Computed values

According to PBEsol+D3(BJ), a neutral H vacancy (next to 1 S) in triclinic Cs2H2SSe (space group P1) (supercell of 36 atoms) (remark: doubtful: differences from other cells or methods may come from unequal k-meshes, smearings or other settings) has a largest local magnetic moment (spin contribution) of 0.466 μB.
According to LAK, a neutral Ca vacancy in cubic CaB12Sn (space group Fm-3m) (56-atom cell, chemical potentials of the pure elements) (remark: doubtful: it includes the strain energy of another functional's geometry) has a formation enthalpy of 4.93 eV.
At the r²SCAN level, CoAu3Cu2Sn6 (space group C2/m) shows a formation enthalpy of -0.05 eV per atom.
According to HSE, orthorhombic MgCdZn3Te5(010) surface (space group Imm2) (8.8 Å slab) has a valence band maximum below the vacuum level of 5.87 eV.